DFT results

With rev-vdW-DF2//r2SCAN+rVV10, we obtain for the reaction 1/2 I2(g) → I(surface) on initially bare Cu(110), after adsorbing 8.4 I per nm² (0.72 nm² cell) (remark: r2SCAN+rVV10 missed its lab check; a rebuilt layer, which a real surface needn't reach) a mean energy change of the reaction on going from zero to this coverage of -1.45 eV and an avg. reaction energy, initial coverage 5.6 nm⁻², final coverage as stated of -0.52 eV.

Calculations on the reaction HCl(g) → HCl(surface, split or whole) on Si(100)-(2×1), with one H on each dimer atom, after adsorbing 2.5 HCl per nm² (1.18 nm² cell) with RPBE//r2SCAN+rVV10 (remark: r2SCAN+rVV10 missed its lab check on metals; a rebuilt layer, which a real surface needn't reach) yield a mean energy change of the reaction on going from zero to this coverage of -0.54 eV and an avg. reaction energy, initial coverage 1.7 nm⁻², final coverage as stated of -0.56 eV.

With RPBE//r2SCAN+rVV10, we obtain for the reaction HBr(g) → HBr(surface, split or whole) on initially bare monoclinic HfO2(-111), after adsorbing 1.5 HBr per nm² (1.31 nm² cell) (remark: not checked against measurements) a mean energy change of the reaction on going from zero to this coverage of -1.25 eV and an avg. reaction energy, initial coverage 0.8 nm⁻², final coverage as stated of -1.22 eV.

With RPBE//r2SCAN+rVV10, we obtain for the reaction 1/2 F2(g) → F(surface) on initially bare Al(100), after adsorbing 9.4 F per nm² (1.27 nm² cell) (remark: r2SCAN+rVV10 missed its lab check; a rebuilt layer, which a real surface needn't reach) a mean energy change of the reaction on going from zero to this coverage of -4.21 eV and an avg. reaction energy, initial coverage 6.3 nm⁻², final coverage as stated of -4.26 eV.

With rev-vdW-DF2//r2SCAN+rVV10, we obtain for the reaction HF(g) → HF(surface, split or whole) on initially bare β-Si3N4(10-10), after adsorbing 3.0 HF per nm² (1.32 nm² cell) (remark: not checked against measurements; a rebuilt layer, which a real surface needn't reach) a mean energy change of the reaction on going from zero to this coverage of -4.50 eV and an avg. reaction energy, initial coverage 2.3 nm⁻², final coverage as stated of -4.23 eV.